At the PET-OMat-S+D3(BJ) (machine-learned potential) level, Li2Ga2S3Se (space group C2) shows a formation energy from the elements of -1.08 eV atom⁻¹.

According to GGA-PBEsol, rhombohedral ordered Hg0.2Zn0.8S0.2Se0.8 (space group #160) (-0.5% isotropic strain within the (10-10) plane) (remark: without LO-TO splitting) has a highest-frequency Γ mode without LO–TO splitting of 316 cm^-1.

At the SevenNet-0 (machine-learned potential) level, monoclinic Cd2K2OSe2 (space group #12) (+3% isotropic strain within the (010) plane) shows an E_strained − E_unstrained of 6.214 meV atom⁻¹ and a direction-averaged in-plane stress σ_ip (positive for tension) of 1.170 GPa.

According to GGA-PBEsol, Hf4AgZn (space group P4/mmm) has a c33 of 151.3 GPa, a c44 of 87.00 GPa, an isotropically averaged Drude plasma energy of 3.293 eV, a free-carrier plasma energy in the ab plane of 3.555 eV, an ω_p ∥ c of 2.694 eV and a (ρλ)_avg over directions of 17.26 10⁻¹⁶ Ω m².

According to HSE, trigonal BeS2SeZn2 (space group #156) has a calculated band gap E_g of 3.14 eV.

At the HSE level, tetragonal ordered W0.5Mo0.5 (space group #131) shows a volume of 15.9 Å³/atom.

At the GGA-PBEsol level, cubic BaCaFeSe6Sr (space group #216) (remark: without LO-TO splitting) shows a highest-frequency Γ mode without LO–TO splitting of 276 cm^-1.

At the r2SCAN+D3(BJ)-ATM level, monoclinic CaI4Li2 (space group #12) shows a directional harmonic mean hole mass ⟨1/m_h*⟩⁻¹ of 0.821 mₑ.

At the r2SCAN+SOC level, tetragonal N2SZr2 (space group #139) shows a formation energy from the elements of -1.78 eV atom⁻¹.

At the HSE level, rhombohedral Cl2HfTe (space group #160) shows a calculated E_g^dir of 2.530 eV.

According to MACE-MPA-0 (machine-learned potential), trigonal ordered Zr0.75Hf0.25Al2 (space group #156) (remark: without LO-TO splitting) has a highest-frequency Γ mode without LO–TO splitting of 424 cm^-1.

At the r²SCAN level, tetragonal NiPtScZn (space group #119) (remark: without LO-TO splitting) shows a highest-frequency Γ mode without LO–TO splitting of 282 cm^-1.

According to r²SCAN, tetragonal Ag2PbS4Zn (space group #82) (-0.5% isotropic strain within the (001) plane) has an E_strained − E_unstrained of 0.173 meV atom⁻¹ and a direction-averaged in-plane stress σ_ip (positive for tension) of -0.238 GPa.

At the r²SCAN level, cubic Hf3InN4 (space group #221) shows a density of states within about 0.4 eV of the Fermi energy of 0.259 states/eV per atom, a maximum zone-centre phonon frequency ω_max of the modelled cell of 472.5 cm^-1 and a ΔH_mix relative to HfN (Fm-3m) and InN (Fm-3m) of 132.4 meV atom⁻¹.

At the r²SCAN level, rhombohedral Ag3Bi6NiPt2 (space group #148) shows a volume of 23.9 Å³/atom.

At the GGA-PBEsol level, orthorhombic InSiTi (space group #63) shows a lowest zone-center optical phonon frequency (negative if imaginary) of 51.32 cm^-1, an electron-phonon interaction constant lambda of 0.392 and a mean free path of electrons at 300 K of 7.787 nm.